{"compound": "aqueous cleavage of the Ge-O bond of GeF3-OSiH3 (a cluster model of SiGe's oxide) by H2O2 (keeping its O-O bond)", "system": "with 3 extra explicit water molecules and 1 M etchant, via an associative route", "method": "r²SCAN-D4/SMD//B3LYP-D4", "remark": "this method missed its lab check; no saddle was found, so a constrained structure stands in for it", "Gibbs energy of activation for TS1 measured from the separated reactants (Ge-O formation and H transfer, 25 °C) [kJ mol⁻¹]": 32.9}
{"compound": "the aqueous cleavage of the Si-O bond of Si(OH)3-OSiH3 (a cluster model of SiO2) by water", "system": "3 further explicit waters, in pure water, associative path", "method": "PBE0-D3(BJ)/SMD//B3LYP-D4", "remark": "this method missed its lab check; in ωB97M-V/SMD it lies below a neighboring minimum, so is no barrier from that side", "Gibbs free energy of the first transition state (Si-O bond formation) relative to the separated reactants at 25 °C [kJ mol⁻¹]": 56.3, "TS2 free energy vs. free reactants (2 H transfers, 25 °C) [kJ mol⁻¹]": 75.1, "ΔG(TS3, H transfer) vs. separated reactants at 25 °C [kJ mol⁻¹]": 75.4}
{"compound": "aqueous cleavage of the Si-O bond of Si(OH)3-OSi(OH)3 (a cluster model of SiO2) by water (helped by NH4⁺)", "system": "with 3 extra explicit water molecules and 1 M etchant, via an associative route", "method": "ωB97M-V/C-PCM//B3LYP-D4", "remark": "this method missed its lab check; in ωB97M-V/SMD it lies below a neighboring minimum, so is no barrier from that side", "Gibbs free energy of the first transition state (Si-O bond formation) relative to the separated reactants at 25 °C [kJ mol⁻¹]": 59.1, "G(TS2) − G(separated reactants) for H transfer at 25 °C [kJ mol⁻¹]": 74.7}
{"compound": "aqueous cleavage of the Si-O bond of Si(OSi(OH)3)2F-OSi(OH)3 (a cluster model of SiO2) by F⁻", "system": "with 3 extra explicit water molecules and 1 M etchant, via an associative route", "method": "ωB97M-V/SMD//B3LYP-D4", "remark": "this method missed its lab check; in ωB97M-V/SMD it lies below a neighboring minimum, so is no barrier from that side", "Gibbs free energy of the first transition state (Si-F bond formation) relative to the separated reactants at 25 °C [kJ mol⁻¹]": 12.8}
{"compound": "hydrolysis of the Ge-Ge bond in Ge(GeH3)3-GeH3 (a cluster model of germanium) in aqueous solution", "system": "extra explicit H2O: 3, medium: pure water, mechanism: direct with no adduct", "method": "ωB97M-V/SMD//B3LYP-D4", "remark": "this method missed its lab check; no saddle was found, so a constrained structure stands in for it", "ΔG‡ relative to separated reactants at 25 °C (TS1: Ge–O forming, Ge–Ge breaking, H transfer) [kJ mol⁻¹]": 184.3}
{"compound": "cleavage of the Si–Ge bond by HF in water for the SiHF2-GeH3 cluster model of SiGe", "system": "with 3 extra explicit water molecules and 1 M etchant, via an associative route", "method": "ωB97M-V/C-PCM//B3LYP-D4", "remark": "this method missed its lab check; in ωB97M-V/SMD it lies below a neighboring minimum, so is no barrier from that side", "Gibbs energy of activation for TS1 measured from the separated reactants (Si-F formation and H transfer, 25 °C) [kJ mol⁻¹]": 31.7}
{"compound": "rupture of the silicon–oxygen bond of the low-k organosilicate model compound Si(CH3)3-OSiH3 by HF in an aqueous medium", "system": "with 3 extra explicit water molecules and 1 M etchant, via an associative route", "method": "PBE0-D3(BJ)/SMD//B3LYP-D4", "remark": "this method missed its lab check; in ωB97M-V/SMD it lies below a neighboring minimum, so is no barrier from that side", "G_rel of the 1st TS (Si–F formation with 2-fold H transfer, 25 °C, separated reactants as reference) [kJ mol⁻¹]": 110.9, "Gibbs free energy ΔG at 25 °C of the second transition state, involving cleavage of the Si–O bond and 2 hydrogen transfers, referenced to infinitely separated reactants [kJ mol⁻¹]": 107.9}
{"compound": "Si–C bond cleavage in the SiC or SiCO cluster model Si(CH2SiH3)2(OH)-CH2SiH3 by F⁻ in aqueous solution", "system": "with 3 extra explicit water molecules and 1 M etchant, via an associative route", "method": "PBE0-D3(BJ)/SMD//B3LYP-D4", "remark": "this method missed its lab check; in ωB97M-V/SMD it lies below a neighboring minimum, so is no barrier from that side", "Gibbs free energy of the first transition state (Si-F bond formation) relative to the separated reactants at 25 °C [kJ mol⁻¹]": 68.9}
{"compound": "cleavage of the Si–O bond by H2O2 (O–O bond retained) in water for the Si(OSiH3)2(OH)-OSiH3 cluster model of SiO2", "system": "with 3 extra explicit water molecules and 1 M etchant, via an associative route", "method": "r²SCAN-D4/SMD//B3LYP-D4", "remark": "this method missed its lab check; in ωB97M-V/SMD it lies below a neighboring minimum, so is no barrier from that side", "Gibbs energy of activation for TS1 measured from the separated reactants (Si-O formation and H transfer, 25 °C) [kJ mol⁻¹]": 61.3}
{"compound": "the aqueous cleavage of the Si-Si bond of Si(OH)3-SiH2OH (a cluster model of silicon) by water", "system": "3 further explicit waters, in pure water, associative path", "method": "r²SCAN-D4/SMD//B3LYP-D4", "remark": "this method missed its lab check; in ωB97M-V/SMD it lies below a neighboring minimum, so is no barrier from that side", "G_rel of the 1st TS (Si–O formation with 2-fold H transfer, 25 °C, separated reactants as reference) [kJ mol⁻¹]": 66.7, "G(TS2) − G(separated reactants) for H transfer at 25 °C [kJ mol⁻¹]": 70.6}
{"compound": "aqueous-phase hydrolysis of the Si-C linkage by H3O⁺ in the Si(OH)F2-CH3 cluster representing a low-κ organosilicate dielectric", "system": "with 3 extra explicit water molecules and 1 M etchant, via an associative route", "method": "ωB97M-V/C-PCM//B3LYP-D4", "remark": "this method missed its lab check; in ωB97M-V/SMD it lies below a neighboring minimum, so is no barrier from that side; probably too high, as the hydronium must stay beside the bond", "Gibbs energy of activation for TS1 measured from the separated reactants (Si-O formation and H transfer, 25 °C) [kJ mol⁻¹]": 73.4}
{"compound": "the aqueous cleavage of the Si-Sn bond of SiF3-SnH3 (a cluster model of SiGeSn) by F⁻", "system": "3 further explicit waters, etchant at 1 mol/L, associative path", "method": "LC-ωPBE-D3(BJ)/SMD//B3LYP-D4", "remark": "this method missed its lab check; no saddle was found, so a constrained structure stands in for it", "Gibbs free energy of the first transition state (Si-F bond formation) relative to the separated reactants at 25 °C [kJ mol⁻¹]": 31.5}
{"compound": "F⁻-induced scission of the Si-Br bond of the halogen-etched Si model cluster Si(SiH3)3-Br in water", "system": "with 3 extra explicit water molecules and 1 M etchant, via an associative route", "method": "PBE0-D3(BJ)/SMD//B3LYP-D4", "remark": "this method missed its lab check; no saddle was found, so a constrained structure stands in for it; in ωB97M-V/SMD it lies below a neighboring minimum, so is no barrier from that side", "Gibbs free energy of the first transition state (Si-F bond formation) relative to the separated reactants at 25 °C [kJ mol⁻¹]": 39.7}
{"compound": "wet-etch step in which aqueous OH⁻ breaks the Si-O bond of SiH3-OSiH3 (a cluster representing HSQ)", "system": "with 3 extra explicit water molecules and 1 M etchant, via an associative route", "method": "ωB97M-V/SMD//B3LYP-D4", "remark": "this method missed its lab check; in ωB97M-V/SMD it lies below a neighboring minimum, so is no barrier from that side", "Gibbs energy of activation for TS1 measured from the separated reactants (Si-O formation and H transfer, 25 °C) [kJ mol⁻¹]": 32.0}
{"compound": "the aqueous cleavage of the Si-N bond of SiF3-NHSiH3 (a cluster model of silicon nitride) by NH3", "system": "3 further explicit waters, etchant at 1 mol/L, associative path", "method": "ωB97M-V/SMD//B3LYP-D4", "remark": "this method missed its lab check; no saddle was found, so a constrained structure stands in for it; in ωB97M-V/SMD it lies below a neighboring minimum, so is no barrier from that side", "Gibbs energy of activation for TS1 measured from the separated reactants (Si-O formation and H transfer, 25 °C) [kJ mol⁻¹]": 28.2}
{"compound": "cleavage of the Si–O bond by H3PO4 in water for the Si(OH)3-OSi(OH)3 cluster model of SiO2", "system": "with 3 extra explicit water molecules and 1 M etchant, via an associative route", "method": "LC-ωPBE-D3(BJ)/SMD//B3LYP-D4", "remark": "this method missed its lab check; in ωB97M-V/SMD it lies below a neighboring minimum, so is no barrier from that side", "Gibbs free energy of the first transition state (Si-O bond formation) relative to the separated reactants at 25 °C [kJ mol⁻¹]": 58.3, "G(TS2) − G(separated reactants) for H transfer at 25 °C [kJ mol⁻¹]": 65.9, "G_rel of the 3rd TS (Si-O bond-breaking step, T = 25 °C, zero at isolated reactants) [kJ mol⁻¹]": 73.6}
{"compound": "BF2-OSi(OH)3 + H3PO4 reaction in water (B–O cleavage, borosilicate glass cluster model)", "system": "with 3 extra explicit water molecules and 1 M etchant, via an associative route", "method": "PBE0-D3(BJ)/SMD//B3LYP-D4", "remark": "this method missed its lab check; no saddle was found, so a constrained structure stands in for it", "Gibbs energy of activation for TS1 measured from the separated reactants (B-O formation and H transfer, 25 °C) [kJ mol⁻¹]": 9.9, "G_rel of the 3rd TS (B-O bond-breaking step, T = 25 °C, zero at isolated reactants) [kJ mol⁻¹]": 35.1}
{"compound": "the aqueous cleavage of the Ge-O bond of GeF3-OSiH3 (a cluster model of SiGe's oxide) by water", "system": "3 further explicit waters, in pure water, associative path", "method": "ωB97M-V/C-PCM//B3LYP-D4", "remark": "this method missed its lab check; no saddle was found, so a constrained structure stands in for it", "Gibbs free energy of the first transition state (Ge-O bond formation) relative to the separated reactants at 25 °C [kJ mol⁻¹]": 27.1}
{"compound": "HF-aided reaction of liquid water with SiH2(SiH3)-Cl (a cluster model of silicon after a halogen etch) that breaks the Si-Cl bond", "system": "with 3 extra explicit water molecules and 1 M etchant, via an associative route", "method": "PBE0-D3(BJ)/SMD//B3LYP-D4", "remark": "this method missed its lab check; no saddle was found, so a constrained structure stands in for it", "Gibbs free energy of the first transition state (Si-O bond formation) relative to the separated reactants at 25 °C [kJ mol⁻¹]": 37.1}
{"compound": "aqueous cleavage of the Si-Si bond of Si(OSiH3)3-SiH3 (a cluster model of silicon under its native oxide) by F⁻", "system": "with 3 extra explicit water molecules and 1 M etchant, via an associative route", "method": "ωB97M-V/C-PCM//B3LYP-D4", "remark": "this method missed its lab check; in ωB97M-V/SMD it lies below a neighboring minimum, so is no barrier from that side", "Gibbs free energy of the first transition state (Si-F bond formation) relative to the separated reactants at 25 °C [kJ mol⁻¹]": 37.2}
{"compound": "the aqueous oxidation of the Ge-H bond of Ge(SiH3)F2-H (a cluster model of SiGe) by H2O2", "system": "3 further explicit waters, etchant at 1 mol/L, multistep oxidation", "method": "r²SCAN-D4/SMD//B3LYP-D4", "remark": "this method missed its lab check; in ωB97M-V/SMD it lies below a neighboring minimum, so is no barrier from that side", "Gibbs energy of activation for TS1 measured from the separated reactants (Ge-O formation and H transfer, 25 °C) [kJ mol⁻¹]": 27.8}
{"compound": "oxidation by aqueous H2O2 of the Si–Si bond in silicon modeled as a Si(SiH3)2(OH)–SiH3 cluster", "system": "microsolvated by 2 additional H2O, c(etchant) = 1 mol/L, oxidation in multiple steps", "method": "ωB97M-V/SMD//B3LYP-D4", "remark": "this method missed its lab check; in ωB97M-V/SMD it lies below a neighboring minimum, so is no barrier from that side", "G_rel of the 1st TS (Si–O formation with 2-fold H transfer, 25 °C, separated reactants as reference) [kJ mol⁻¹]": 89.6}
{"compound": "the aqueous oxidation of the Ge-Si bond of Ge(OSiH3)3-SiH3 (a cluster model of SiGe under its native oxide) by peracetic acid", "system": "3 further explicit waters, etchant at 1 mol/L, multistep oxidation", "method": "ωB97M-V/SMD//B3LYP-D4", "remark": "this method missed its lab check; no saddle was found, so a constrained structure stands in for it", "Gibbs free energy of the first transition state (Si-O bond formation) relative to the separated reactants at 25 °C [kJ mol⁻¹]": 33.1}
{"compound": "cleavage of the Ge–Si bond by HF in water for the GeH(OH)2-SiH3 cluster model of SiGe", "system": "with 3 extra explicit water molecules and 1 M etchant, via an associative route", "method": "PBE0-D3(BJ)/SMD//B3LYP-D4", "remark": "this method missed its lab check; in ωB97M-V/SMD it lies below a neighboring minimum, so is no barrier from that side", "G_rel of the 1st TS (Ge–F formation with 2-fold H transfer, 25 °C, separated reactants as reference) [kJ mol⁻¹]": 45.3, "Gibbs energy ΔG of transition state 3 (involving 2 hydrogen transfers) at 25 °C referenced to the reactants at infinite separation [kJ mol⁻¹]": 138.9}